Crystal & System & Functional & Remark & Result \\
\hline
CH$_{3}$CHCHC(CH$_{3}$)O on the mixed aluminum/ruthenium-terminated RuAl (110) surface & - & optB88-vdW//rev-vdW-DF2 & the same calculation in rev-vdW-DF2 missed its lab check on binding energies & ΔG$_{ads}$ (harmonic approximation, 200 °C, 10 Pa) -0.90 eV; ΔG$_{ads}$ (harmonic approximation, 300 °C, 10 Pa) -0.60 eV; ΔG$_{ads}$ (harmonic approximation, 400 °C, 10 Pa) -0.29 eV \\
amorphous In-Ga-Zn oxide (In:Ga:Zn = 5:1:3) & Zn atom (bonded to 4 O; 3.48 Å from the defect) at interstitial H (charge -1; as a hydroxyl; nearest metals In at 2.5 Å, In at 2.5 Å, Zn at 2.5 Å, In at 2.6 Å and In at 2.7 Å) & LAK on r2SCAN geometries & such values missed their lab check; a learned potential made the glass; it may ionize in a larger cell; metals trap two of the electrons, and in HSE06 such forms are almost never as stable as charge +1; includes a lasting rearrangement of the glass; the sign means little, as η is near 1 & C_Q (e²qQ/h) of ⁶⁷Zn -20.5 MHz \\